Within r2SCAN+rVV10//rev-vdW-DF2, B adatom on the Mo(110) surface with an initial F areal density of 10.7 nm⁻² (surface cell area 1.12 nm²) (remark: the same calculation in rev-vdW-DF2 missed its lab check on clean surfaces; the layer has a lower arrangement that the search missed) is found to have a ΔE_form (ref. BH3(g) and H2(g)) of -0.81 eV and an adsorption energy relative to that on the clean surface (positive = destabilized) of 0.26 eV.

oxygen interstitial (O_i) in low-density amorphous InGaZnO4, density 5.24 g/cc (site-averaged, Fermi level at the conduction band minimum (n-type limit), ½O2 reference) was studied in hybrid DFT (HSE06) (remark: a learned potential made the glass; not checked against measurements, and a related check on crystals missed), where its formation energy of the defect in the 0 charge state equals 0.93 eV and its formation energy of the defect in the -2 charge state equals -1.17 eV.

Within RPBE//rev-vdW-DF2, CH3C(O)2CHC(CH3)O_ads on rhodium (211) (remark: the same calculation in rev-vdW-DF2 missed its lab check) is found to have a formation energy taking CH4(g), H2O(g) and H2(g) as reference states of 7.77 eV.

Within RPBE//rev-vdW-DF2, the SiH2N(C(CH3)(NCH3))(CH3) adsorbate on the Ru(0001) slab (remark: the same calculation in rev-vdW-DF2 missed its lab check; some starts fell apart, so it may be short-lived) is found to have a formation energy relative to CH4(g), NH3(g), SiH4(g) and H2(g) of 3.68 eV.